compound	space group	system	theory	remark	result
face-centered cubic Pt(100) on orthorhombic SrZrO3(101)	-	-	r²SCAN+rVV10	-	shortest interatomic distance across the interface 2.07 Å; interface dipole Δ 1.80 eV
V3CoB4	Pmm2	-	DFT (r2SCAN)	-	magnetic moment per atom 0.0 Bohr magnetons per atom
orthorhombic YSi(001) on tetragonal Cu2ZnGeS4(001)	-	-	r²SCAN+rVV10	this method failed a lab check: work of separation	ideal work of separation (W_sep) 1.63 J/m²
Fd-3m Pd13Te3(111) on Fm-3m Cu(111)	-	-	r²SCAN+rVV10	-	ideal work of separation (W_sep) 2.89 J/m²; shortest interatomic distance across the interface 2.42 Å; contact potential V_c -0.276 eV
La3Ta2N6	I4/mmm	partner: MgO(001)	DFT (r2SCAN)	-	W_ad on MgO(001) (r2SCAN) 0.54 J/m²
Ni(001) on In2O3(110) (bixbyite structure)	-	-	r²SCAN+rVV10	this method failed a lab check: a work of adhesion's change between two substrates	separation work 2.22 J/m²; effective work of adhesion min(W_sep, 2γ_metal) 2.22 J/m²; Young–Dupré contact angle 104 °
tetragonal scandium zirconium oxide (Sc3ZrO)	P4/mmm	-	DFT (r2SCAN)	-	maximum on-site magnetic moment 1.02 μ_B; volume magnetization μ_0M 0.00 T; absolute value of the spin polarization at E_F 0.00 %; energy advantage of parallel spin alignment over the best alternative arrangement -35 meV per magnetic atom
hexagonal yttrium tantalum nitride (YTaN2)	P63/mmc	-	r²SCAN+rVV10	-	volume 12 Å^3/atom
Hf2OsZn	P4/mmm	-	DFT (r2SCAN)	-	formation energy -0.5 eV atom⁻¹
cubic BaO(100)/trigonal Sm2O2Se(01-11) interface	-	-	r²SCAN+rVV10 with HSE06 band edges	4f levels left out	barrier height for holes going from BaO to Sm2O2Se -1.70 eV; barrier height for electrons going from Sm2O2Se to BaO -1.45 eV
orthorhombic scandium phosphide (Sc3P)	Cmcm	-	DFT (PBEsol)	-	volume 20 Å^3/atom
cubic Co2MnGa(100) on hexagonal NbN(10-10)	-	-	r²SCAN+rVV10	-	ideal work of separation (W_sep) 2.96 J/m²; shortest interatomic distance across the interface 1.94 Å; contact potential V_c -1.74 eV